Calculated properties

(010)-oriented LiSbS surface (P21/m), t_film = 19.6 Å
functional: N12
electron work function: 3.90 eV

(110)-oriented Ni2B surface (Fm-3m), t_film = 8.5 Å
functional: HSE06
electron work function: 5.04 eV

(010)-oriented ScHf2Zr3N6 surface (C2/m), t_film = 9.6 Å
functional: r2SCAN+SOC
electron work function: 2.88 eV

ZrWSi, (001)-oriented film, film thickness ~8 Å, plane indexed on the ordered lattice, Ti replacing the outermost Zr atoms
functional: MS1
electron work function: 4.44 eV

(110)-oriented Ba3LaAg4 surface (P4/mmm), t_film = 11.1 Å
functional: HSE06
electron work function: 2.37 eV

(100)-oriented Ti2PdNi2 surface (P4/mbm), t_film = 6.7 Å
functional: TM
electron work function: 4.02 eV

Ta2Pt4Ni3, (001) film, about 8 Å thick (on the ordered crystal's own axes), with Pd for the outermost Ni
functional: v2-sregTM
electron work function: 4.74 eV

V2Se (P4/nmm), 2D form, 3-layer
functional: r2SCAN+D3(BJ)
electron work function: 4.07 eV

(10-10)-oriented Mg5Cu surface (P-62m), t_film = 4.6 Å
functional: r²SCAN
electron work function: 3.52 eV

(110)-oriented Sc4ZrZn surface (P4/mmm), t_film = 6.8 Å
functional: r²SCAN
electron work function: 3.23 eV

(110)-oriented MgAg2Zn surface (Fm-3m), t_film = 9.0 Å
functional: r²SCAN
electron work function: 4.34 eV

(110)-oriented RuNiCuAl2 surface (I4mm), t_film = 4.2 Å
functional: PBEsol
electron work function: 4.88 eV